Simulation summary

r2SCAN+D3(BJ) gives Al4O4I3Br (Cm) (on the lattice of Sc4O4I3Br) a ⟨d_NN⟩ of 2.090 Å and a ⟨d_NN⟩ (Al site, 4-fold coordination) of 2.002 Å.

HSE06 hybrid DFT predicts that pyrite-type tin(IV) oxide (+0.75% shear strain between [110] and [001]) has a ⟨d_NN⟩ of 2.074 Å, a minimum first-shell distance around Sn of 2.071 Å and a longest Sn–X distance (X = first-shell neighbor) of 2.084 Å.